Calculated properties

r2SCAN meta-GGA predicts that LaTh₅N₆ (lanthanum thorium nitride) (space group C2/m, #12) has a nearest-neighbour Th–N distance of 2.50 angstrom and a nearest-neighbour La–N distance of 2.68 angstrom.
r2SCAN meta-GGA predicts that MgZrP₂ (magnesium zirconium phosphide) (space group R-3m, #166) has a small-sphere absorption in water over the 400–700 nm range of 15 μm²/μm³ and a small-sphere absorption in water over the 700–1350 nm range of 2.6 μm²/μm³.
r2SCAN+U predicts that Cs₂CaPuBr₆ (cesium calcium plutonium bromide) (space group Fm-3m, #225) has a μ_Pu of 5.56 Bohr magnetons.
r2SCAN meta-GGA predicts that Ca₂Rh₄Sn₃Sb (calcium rhodium tin antimonide) (space group P-4m2, #115) has an electric field gradient V_zz at Ca of 0.52 ×10²¹ V/m², an EFG asymmetry (Ca) of 0.68, a Ca quadrupolar coupling constant C_Q (absolute value) of 0.517 MHz, a highest Ca NQR frequency of 0.105 MHz, an electric field gradient V_zz at Sb of -13.2 ×10²¹ V/m² and an EFG asymmetry (Sb) of 0.00.